When the P_i× defect in tetragonal CsCaP (cesium calcium phosphide) (P4/nmm) (48-atom host supercell, chemical potentials taken from the elemental phases) is calculated with AM05 (remark: doubtful: it includes the strain energy of another functional's geometry), the defect formation energy is 0.66 eV.
We ran rVV10 on the V_Te× defect in trigonal SnTe2 (tin telluride) (P-3m1) (supercell of 27 atoms, under tellurium-rich conditions) (remark: doubtful: it includes the strain energy of another functional's geometry) and found that its defect formation energy is 0.22 eV.
When a neutral Ni-on-Sn antisite in Ni7Sn (Fm-3m) (32-atom cell, Sn-rich) is calculated with r²SCAN+rVV10, the defect formation energy is 0.38 eV.
We ran DFT (PBEsol) on the Ge_Si× defect (next to 3 C and 1 Ge) in orthorhombic ordered Si1.5Ge0.5C (C222) (24-atom host supercell, chemical potentials taken from the elemental phases) and found that its defect formation energy is 0.75 eV.
When a neutral C vacancy in Si4C (C2/m) (30-atom cell, Si-rich) is calculated with DFT (PBEsol), the defect formation energy is 0.46 eV.
When the Nb_Te× defect in tetragonal Nb2Te (niobium telluride) (P4/nmm) (supercell of 24 atoms, under tellurium-rich conditions) is calculated with HSE06+D3(BJ) (remark: doubtful: it includes the strain energy of another functional's geometry), the defect formation energy is 3.60 eV.
When the Cu_Al× defect in hexagonal Ca-Cu-Al compound CaCu2Al (P63/mmc) (32-atom host supercell, chemical potentials taken from the elemental phases) is calculated with r2SCAN meta-GGA (remark: doubtful), the defect formation energy is 0.89 eV.
When the V_In× defect (site 3 of 5) in triclinic In5AlN5As (P1) (24-atom host supercell, chemical potentials taken from the elemental phases) is calculated with r²SCAN+D3(BJ) (remark: doubtful: it includes the strain energy of another functional's geometry), the defect formation energy is 5.34 eV.